Simulation summary

- amorphous In-Zn oxide (In:Zn = 2:1), In atom (bonded to 5 O; 3.34 Å from the defect) at an O vacancy holding two H (charge 0; as two H on metals; the missing O was bonded to 3 In and 1 Zn; nearest metals In at 2.0 Å, In at 2.1 Å, In at 2.4 Å, Zn at 2.7 Å and In at 3.3 Å): HSE06 on r²SCAN geometries (remark: such values missed their lab check, which had only other elements; a learned potential made the glass) ¹¹⁵In NMR quadrupolar coupling parameter C_Q -190 MHz
- amorphous In-Ga-Zn oxide (In:Ga:Zn = 2:3:1), In atom (bonded to 5 O at 2.09 to 2.29 Å), defect-free, quenched sample 7: r²SCAN with semicore states (remark: such values missed their lab check, which had only other elements; a learned potential made the glass) ¹¹⁵In NMR quadrupolar coupling parameter C_Q 151 MHz
- a-InGaZnO (In:Ga:Zn = 5:1:6), In atom (neighbours O at 2.03, 2.03 and 2.10 Å; H at 1.73 Å; nearest metal Zn at 3.25 Å; 1.73 Å from the defect) at an O vacancy holding one H (charge +1; as H on metal; the missing O was bonded to 2 In and 2 Zn; nearest metals Zn at 2.0 Å, In at 2.1 Å, In at 2.1 Å, Ga at 3.7 Å and Ga at 3.7 Å): HSE06 on r²SCAN geometries (remark: such values missed their lab check, which had only other elements; a learned potential made the glass; includes a lasting rearrangement of the glass) ¹¹⁵In NMR quadrupolar coupling parameter C_Q -283 MHz, quadrupolar asymmetry parameter ηQ 0.80
- a-InGaZnO (In:Ga:Zn = 1:3:6), In atom (bonded to 5 O; 3.73 Å from the defect) at an O vacancy (charge +2; the missing O was bonded to 3 In and 1 Zn; nearest metals Zn at 2.4 Å, In at 2.4 Å, In at 2.5 Å, In at 2.7 Å and In at 2.9 Å): LAK on r²SCAN geometries (remark: such values missed their lab check, which had only other elements; a learned potential made the glass; includes a lasting rearrangement of the glass) ¹¹⁵In NMR quadrupolar coupling parameter C_Q -177 MHz